Tl₃SbS₃ (R3m) by r²SCAN => crystal density 6.79 g/cm3, atomization energy per atom 2.94 eV/atom